Simulation summary

formula  symmetry  system  functional  remark  result
Mg5HgSSe5  Cm  -  DFT-PBE  -  me* 0.18 m_0
PbHgTe₂  P3m1, trigonal  two-dimensional crystal, 3-layer  MS2  doubtful  ionization potential 5.0 eV
PdNi₂  P3̄m1, trigonal  -  vdW-DF-cx  doubtful: it includes the strain energy of another functional's geometry  formation energy from the elements 0.1 eV/atom
calcite-type FeBO₃  R3̄c, rhombohedral  B-site Si, 12.5% Si-doped  vdW-DF-C09  not the ground state  N(E) within ~0.4 eV of EF 0.541 states/eV per atom; spin polarisation of the electronic states near the Fermi level -53.82 %; total spin moment ms of the cell 37.32 μ_B; maximum local spin moment 3.990 μ_B
Li3Ag2  P4/mmm  (110) surface, 4.5 Å film  PBE+D4  doubtful: it includes the strain energy of another functional's geometry  E_surf 0.8 J/m2
Hf₂Zr₄C₃N₃  C2/m, monoclinic  -  MACE-MPA-0 (machine-learned potential)  -  volume per atom 13 Å3/atom
FeCo₂  P6̄m2, hexagonal  -  DFT-r2SCAN  -  net magnetization 2.0 μB per atom
WMo₂  -  (010)-cut slab, ≈9-Å-thick layer, film plane {110} in the underlying cubic frame  vdW-DF  -  N(E) within ~0.2 eV of EF 0.929 states/eV per atom